We ran PBEsol on Zn3Cd3Sn5GeAs12 (P1) and found that its V/N is 26.0 A^3/atom. We ran SevenNet-0+D3(BJ) (machine-learned potential) on InGa5Al4P6Sb4 (C2) and found that its V/N is 23.6 A^3/atom. We ran PBEsol on PdGaO2 (R-3m) and found that its V/N is 11.2 A^3/atom. When CdHfBi (Fmmm) is calculated with r2SCAN, the V/N is 24.8 A^3/atom. When Pd2AuCu2 (C2/m) is calculated with r2SCAN, the V/N is 14.1 A^3/atom. We ran PBEsol on Mg2Rh3In (P4/mmm) and found that its V/N is 15.2 A^3/atom. We ran PBEsol on Sr4AuGa (P4/mmm) and found that its V/N is 35.2 A^3/atom. We ran PET-OMat-S (machine-learned potential) on Mg2Pt6B (Fm-3m) and found that its V/N is 15.0 A^3/atom. When Pt2CuGa (P4/mmm) is calculated with r2SCAN, the V/N is 14.0 A^3/atom. When TaWCo3 (Cc) is calculated with EAM (force field) (remark: doubtful: it relaxed to a cell whose proportions differ from the given one's by over 8%), the V/N is 13.2 A^3/atom. When Sc2Co3Ga (P6_3/mmc) is calculated with HISS (remark: doubtful: it relaxed to a cell whose proportions differ from the given one's by over 8%), the V/N is 13.7 A^3/atom. When K2Ni4TeSe3 (Amm2) is calculated with HSE06, the V/N is 21.4 A^3/atom.